According to r²SCAN, the (001) face of KTi₂H₂F₁₁ (P1̄) (terminated by F over K) has a tensile surface stress averaged over directions of 0.1 N/m.

According to r²SCAN+U, the (010) face of BaNiF₄ (Cmc2₁) (terminated by F over F and Ba) has a tensile surface stress averaged over directions of 0.6 N/m.

According to r²SCAN, the (110) face of ordered Hf₀.₂₅Ti₀.₇₅N (Cmmm) (terminated by half a plane of Ti over 2 N) has a tensile surface stress averaged over directions of -1.1 N/m.

At the r²SCAN level, the (100) face of A15 Ta₃Au (Pm3̄n) (terminated by half a plane of Ta over Ta₂Au) shows a tensile surface stress averaged over directions of 2.7 N/m.

According to r²SCAN, the (001) surface of La2Ir3Sb4 (Pnma) (ending in Sb (out of IrSb) over half a plane of La, Ir (out of IrSb), Sb, La, IrSb2, Ir, Ir, IrSb2, La, Sb, IrSb, 2 La, IrSb and Sb) has a tensile surface stress averaged over directions of 0.0 N/m.

At the r²SCAN level, the (010) surface of Mn5Ir (Cmmm) (ending in 2 Mn over MnIr) shows a tensile surface stress averaged over directions of -0.3 N/m.

According to r²SCAN, the (100) surface of SrPdIn4 (Cmcm) (ending in SrPdIn4 over SrPdIn4) has a tensile surface stress averaged over directions of 1.2 N/m.

According to r²SCAN, the (010) surface of Ca2Zn3Ga (Cm) (ending in Ca2Zn3Ga over Ca2Zn3Ga) has a tensile surface stress averaged over directions of 1.0 N/m.

According to r²SCAN+rVV10, the (100) surface of Ga4Sb3As (P-43m) (ending in half a plane of SbAs over 2 Ga) has a tensile surface stress averaged over directions of 0.9 N/m.

According to r²SCAN, the (110) surface of MgHfRhIr (F-43m) (ending in MgHfRhIr over MgHfRhIr) has a tensile surface stress averaged over directions of 2.8 N/m.

At the r²SCAN level, the (001) face of GaV₂O₅ (P1̄) (terminated by half a plane of O over 2 O and GaVO₂) shows a tensile surface stress averaged over directions of 0.4 N/m.

According to r²SCAN, the (0001) face of LiHg₃ (P6₃/mmc) (terminated by LiHg₃ over LiHg₃) has a tensile surface stress averaged over directions of 0.9 N/m.

According to r²SCAN, the (100) face of Si (Ia3̄) (terminated by Si over Si) has a tensile surface stress averaged over directions of -0.2 N/m.

At the r²SCAN level, the (100) surface of LaFe2Al8 (Pbam) (ending in Al over 2 Al) shows a tensile surface stress averaged over directions of 1.2 N/m.

According to r²SCAN, the (131) face of MgPd₅ (Cmmm) (terminated by MgPd₅ over MgPd₅) has a tensile surface stress averaged over directions of 1.9 N/m.

According to r²SCAN, the (100) surface of Ti3NiAl2N (Fd-3m) (ending in half a plane of Ti over Ti) has a tensile surface stress averaged over directions of 0.2 N/m.

At the r²SCAN+rVV10 level, the (001) face of CH₃CoNa₃O₇P₂ (P2₁/m) (terminated by 2 Na over O) shows a tensile surface stress averaged over directions of 0.4 N/m.

At the r²SCAN level, the (001) face of B19 TiPd (terminated by Pd over Ti) shows a tensile surface stress averaged over directions of 0.7 N/m.

According to r²SCAN, the (100) surface of Fe3B2 (P4/mbm) (ending in half a plane of Fe over B) has a tensile surface stress averaged over directions of 3.4 N/m.

According to r²SCAN, the (110) face of Heusler LuPd₂In (terminated by LuPd₂In over LuPd₂In) has a tensile surface stress averaged over directions of 2.0 N/m.

According to r²SCAN, the (011̄2) face of Ti₃Ru₄Zn (R3̄m) (terminated by half a plane of Ti over 2 Ru) has a tensile surface stress averaged over directions of 1.7 N/m.

According to r²SCAN, the (010) face of Ti₃SnO₈ (Immm) (terminated by 2 O over Ti₃SnO₄) has a tensile surface stress averaged over directions of 1.1 N/m.

At the r²SCAN level, the (111) face of ZnSc₂S₄ thiospinel (terminated by half a plane of Sc over Zn) shows a tensile surface stress averaged over directions of -0.4 N/m.

At the r²SCAN level, the (11-1) surface of GdNbO4 (C2/c) (ending in O over Gd) shows a tensile surface stress averaged over directions of 0.9 N/m.

At the r²SCAN level, the (011) face of Co₄Ni₃ (Immm) (terminated by half a plane of Ni over Ni and Co) shows a tensile surface stress averaged over directions of 0.8 N/m.

According to r²SCAN, the (100) face of TiMnSi₂ (Pbam) (terminated by Ti₃Si₂ over 2 Si) has a tensile surface stress averaged over directions of 0.6 N/m.

At the r²SCAN+rVV10 level, the (111̄) face of BaAgAsS₃ (C2/m) (terminated by half a plane of S over As) shows a tensile surface stress averaged over directions of -0.1 N/m.

According to r²SCAN+U, the (001) surface of InMoO4 (P21/c) (ending in O over O and Mo) has a tensile surface stress averaged over directions of 0.3 N/m.

According to r²SCAN, the (001) face of Mg₄Ag₃ (I4/mmm) (terminated by Mg over Ag) has a tensile surface stress averaged over directions of 0.6 N/m.

At the r²SCAN+U level, the (001) surface of Ba2Mn(PO4)2 (P21/c) (ending in O over Ba and PO2) shows a tensile surface stress averaged over directions of 0.1 N/m.

According to r²SCAN, the (001) surface of NbPd2 (Immm) (ending in Pd over Nb) has a tensile surface stress averaged over directions of 2.3 N/m.

According to r²SCAN, the (210) face of CaAgSb (Pnma) (terminated by Sb over Ca) has a tensile surface stress averaged over directions of 0.4 N/m.